DFT results

| crystal | space group | case | method | remark | lattice thermal conductivity κ_L at 300 K in the mass-only approximation for defect scattering [W m-1 K-1] | κ_L (300 K, defect IFC perturbation only) [W m-1 K-1] |
|---|---|---|---|---|---|---|
| 3C-silicon carbide | F4̄3m, #216 | magnesium-for-carbon substitution, neutral, Mg relaxed off the site, like an interstitial beside a vacancy, 1e20 defects/cm³ | r2SCAN + T-matrix and Boltzmann transport | this method missed its lab check; may not be converged in the phonon mesh | 452 | 188 |